Computed values

1. CaBiN [Pmmn]: r2SCAN formation energy -0.56 eV/atom
2. Hf₅TiSn₂ [I4/mmm]: PET-OMat-S (machine-learned potential) formation energy -0.24 eV/atom
3. Ca₄SnTe₅ [I4/mmm]: HSE06 formation energy -1.52 eV/atom
4. CsRb₂BiF₆ [R3]: r2SCAN+rVV10 formation energy -2.85 eV/atom
5. TiSi₃C₄ [R3m]: revTPSS (remark: doubtful: it includes the strain energy of another functional's geometry) formation energy -0.25 eV/atom
6. RuSF [P3m1]: LDA formation energy -1.12 eV/atom
7. LiMgTeI [P3m1]: PET-OMAD-S (machine-learned potential) formation energy -1.04 eV/atom
8. Ge₃S₄Se₂ [P3m1]: LAK (remark: doubtful: it includes the strain energy of another functional's geometry) formation energy -0.15 eV/atom
9. Al₃GaC₂O₂ [Fmm2]: PBEsol formation energy -1.10 eV/atom
10. ZrTa₂C [Cmmm]: LDA (remark: doubtful: it includes the strain energy of another functional's geometry) formation energy -0.42 eV/atom
11. SrPdAg₄ [F4̄3m]: r2SCAN+SOC formation energy -0.18 eV/atom
12. Mo₆SnGe [Pm3̄]: r2SCAN formation energy -0.03 eV/atom
13. Ti₃Rh₂Ag [P4/mmm]: TM (remark: doubtful) formation energy -0.45 eV/atom
14. Hf₂N₂Se [Immm]: LDA (remark: doubtful: it includes the strain energy of another functional's geometry) formation energy -1.84 eV/atom
15. In₄AlP₄Sb [Imm2]: PET-OMAD-S (machine-learned potential) formation energy -0.21 eV/atom
16. HfZrTiSe6 [Cm]: r2SCAN+D3(BJ) formation energy -1.46 eV/atom